formula, symmetry, case, method, result
CdZn₇O₈, Amm2, using the MgZn₇O₈ cell parameters, PBEsol, directional harmonic mean hole mass ⟨1/mh*⟩⁻¹ 0.276 m₀
SnGe2TeS2Se3, -, sheet, r²SCAN, calculated bandgap 0.00 eV